First-principles data

At the PET-MAD-S 1.6 (machine-learned potential) level, a Sr2Ag3In6(10-10) slab in #189 (7.3 Å film) shows a surface energy of 0.8 J/m2. At the DFT (PBEsol) level, a MgCuInTe3(010) slab in #8 (6.6 Å film) shows a surface energy of 0.4 J/m2.